Computed values

[r2SCAN+rVV10] pristine Ta(110), Cl atom (bonded to 4 Ta of the surface) of reacted WCl5 (split into ClW (on Ta) and 4 × Cl (on Ta)), adsorbate coverage of 0.81 per nm² (remark: other products may be lower): closest Cl–Ta contact distance to the surface = 2.51 Å, Cl-Ta bond length to surface (max) = 2.93 Å, z coordinate relative to the highest non-hydrogen atom of the slab without adsorbate = 1.9 Å